Computed values

Calculations on CoRhSb2 in P-3m1 with r²SCAN yield a C11 of 197 GPa, a C12 of 99.1 GPa, a C13 of 80.3 GPa, a C33 of 220 GPa, a C44 of 92.2 GPa and a C14 of 9.7 GPa.